V3MoC4 (space group Imma) by MACE-MPA-0 (machine-learned potential) -> polycrystalline shear wave velocity 5.271 km/s, ΘD (elastic) 828.8 K
MnSiN2 (space group P63/mmc, #194) by r²SCAN (remark: not the ground state) -> polycrystalline shear wave velocity 5.768 km/s, ΘD (elastic) 879.5 K
Mg2Pd2TeSeO12 (space group C2, #5) by PBEsol -> polycrystalline shear wave velocity 3.453 km/s, ΘD (elastic) 516.3 K
InB6As7 (space group R3, #146) by GFN1-xTB (tight binding) -> polycrystalline shear wave velocity 3.922 km/s, ΘD (elastic) 530.6 K